Calculated properties

crystal	symmetry	case	functional	remark	result
monoclinic ZnGaInO4	P2/m	indium monovacancy, Ga and Zn ordered in rows, charge 0, spin 1/2, on the In site with 6 O at a mean 2.19 Å, about C1 symmetry, nucleus: In with 6 O at 2.08 to 2.41 Å, 2.41 Å from the atom with the most spin	DD-PBE0 on HSE06 geometries	the state is in doubt	¹¹⁵In nuclear quadrupole coupling constant 233 MHz; spin density integrated over the atom's Voronoi cell -0.001 electrons
α-cristobalite SiO2(101) with 4.9 single silanols per nm²	-	C atom (in C12H33N4Ti; bonded to 3 H and C; one of 4 alike) of reacted Ti(NEtMe)4 (turned into C12H33N4Ti (with H from the slab, on O)), coverage 0.61 per nm²	PBEsol ΔSCF on r2SCAN+rVV10 geometries	its lab check passed, but had no case like this; other products may be lower	C 1s XPS peak position on a binding-energy scale zeroed at the adsorbate-free surface's vacuum level and calibrated with one measured line 290.11 eV